Calculated properties

TiFe$_2$In [P4/mmm, tetragonal] / SevenNet-0 (machine-learned potential) (remark: doubtful: it relaxed to a cell whose proportions differ from the given one's by over 8%) / single-crystal elastic constant C11: 127.9 GPa / single-crystal elastic constant C12: 116.3 GPa / single-crystal elastic constant C13: 110.5 GPa / single-crystal elastic constant C33: 173.2 GPa / single-crystal elastic constant C44: 32.14 GPa
Ba$_2$TlSbO$_6$ [R$\bar{3}$, rhombohedral] / PET-OMAD-S (machine-learned potential) (remark: doubtful: the cell is unstable against strain in DFT) / single-crystal elastic constant C11: 152.4 GPa / single-crystal elastic constant C12: 131.6 GPa / single-crystal elastic constant C13: 79.20 GPa / single-crystal elastic constant C33: 196.9 GPa / single-crystal elastic constant C44: 25.37 GPa
GdOH [R$\bar{3}$m, rhombohedral], constrained to the AcOH lattice / DFT (PBEsol) / single-crystal elastic constant C11: 60.28 GPa / single-crystal elastic constant C12: 1.15 GPa / single-crystal elastic constant C13: -17.82 GPa / single-crystal elastic constant C33: -70.05 GPa / single-crystal elastic constant C44: 29.87 GPa / maximum spin magnetic moment on a single atom: 6.781 μB
Fe$_2$PbSi [P4/mmm, tetragonal] / MACE-MPA-0 (machine-learned potential) (remark: doubtful: the cell is unstable against strain in DFT) / single-crystal elastic constant C11: 128.3 GPa / single-crystal elastic constant C12: 70.59 GPa / single-crystal elastic constant C13: 48.47 GPa / single-crystal elastic constant C33: 121.2 GPa / single-crystal elastic constant C44: -34.44 GPa